With LAK on r2SCAN geometries, we obtain for an O atom (bonded to 2 In and 1 Zn at 1.90 to 2.10 Å) in amorphous In-Ga-Zn oxide (In:Ga:Zn = 3:2:1) (defect-free, quenched sample 6) (remark: such values missed their lab check; a learned potential made the glass) a ¹⁷O quadrupole coupling C_Q (eQV_zz/h) of 4.10 MHz.
With r2SCAN with semicore states, we obtain for an O atom (bonded to 3 In and 1 Zn at 2.02 to 2.25 Å) in amorphous In-Ga-Zn-O (In:Ga:Zn = 10:1:1) (defect-free, quenched sample 5) (remark: such values missed their lab check; a learned potential made the glass; the sign means little, as η is near 1) a ¹⁷O quadrupole coupling C_Q (eQV_zz/h) of 2.11 MHz.